Formula & Space group & System & experimental value & Theory & Remark & Result \\
\hline
Ag1 O3 Ta1 & R-3c, no. 167 & - & - & G0W0 with spin-orbit coupling & - & calculated E_gap 3.59 eV \\
F3 Sb1 & R3m, no. 160 & - & F3 Sb1 (orthorhombic, Ama2): formation enthalpy = -915.5 kJ/mol (298 K) & r²SCAN+rVV10 & - & formation energy -2.50 eV atom⁻¹ \\
La3 O6 Sc1 & P21/c, no. 14 & - & - & DFT-HSE06 & without LO-TO splitting & highest-frequency Γ mode without LO–TO splitting 613 cm⁻¹ \\
Al1 Pt1 Sr1 & P4/nmm, no. 129 & - & - & r²SCAN with the coupling to phonons & - & Sommerfeld constant γ from r2SCAN 6.09 mJ/(mol K²) \\
Os1 Si2 Y2 & C2/m, no. 12 & - & - & DFT-r2SCAN & - & current spin polarization (I_maj − I_min)/(I_maj + I_min) 32 %; minimum directional plasma frequency 1.64 eV; maximum directional plasma frequency ωp,max 2.32 eV; resistivity–mean free path product 36.7 10⁻¹⁶ Ω m²; ρ × λ (best axis) 28.1 10⁻¹⁶ Ω m²; ρ × λ (worst-case axis) 54.4 10⁻¹⁶ Ω m² \\
Ca2(CN2)F2 & P21/m & - & - & HSE06, of the electrons alone, at long wavelengths & - & n_max − n_min 0.259; index of refraction 1.620 \\
Cu3In3Se4Br4 & P-4 & - & - & r²SCAN+rVV10 & - & electron density-of-states effective mass 0.15 mₑ; electron effective mass in the lightest direction 0.14 mₑ; electron effective mass in the heaviest direction 0.22 mₑ; energy of the next band above the CBM at the same k-point, relative to the CBM 1.39 eV; hole DOS mass 3.81 mₑ; hole effective mass in the lightest direction 0.88 mₑ \\
Cs1 Mo1 Rb1 Se4 & Pnma, no. 62 & - & - & r²SCAN+rVV10 & - & calculated E_gap 1.20 eV \\
Ge4 K1 Y1 & P-3m1, no. 164 & - & - & DFT-PBEsol & - & volume per atom 24.2 Å^3/atom \\
PtBi2 & Fm-3m & - & - & DFT-PBEsol & - & formation energy -0.24 eV atom⁻¹ \\
As1 Ba2 F2 Mn2 Sb1 & Pmma, no. 51 & - & - & DFT-r2SCAN & - & formation energy -2.15 eV atom⁻¹ \\
Au1 O1 Ti3 & Pm-3m, no. 221 & - & - & r²SCAN+rVV10 & - & volume per atom 13.8 Å^3/atom \\
BaMg2Bi2 & P-3m1 & temperature: 300, bands: hse06, carriers: electrons, doping: 19 & - & perturbation theory (r²SCAN) & - & optical dielectric constant (AMSET input) 10.5 \\
As1 Cu1 N2 V4 & P-6m2, no. 187 & - & - & DFT-PBE & - & crystal density 6.63 g cm⁻³; energy relative to the most stable decomposition products 169 meV/atom; cohesive energy of the solid 5.44 eV atom⁻¹; DOS at the Fermi level 0.75 per eV per atom \\
C2 K1 N2 Na1 O2 & R3m, no. 160 & - & - & DFT-HSE06 & - & calculated direct band gap 5.84 eV \\
Cu2 Li3 P2 & P-4m2, no. 115 & - & - & DFT-PBEsol & - & crystal density 4.01 g cm⁻³; DOS at the Fermi level 0.28 per eV per atom \\